- monoclinic Co2Fe8Si(111) surface (space group C2/m, No. 12): r2SCAN surface energy per unit area 2.52 J/m2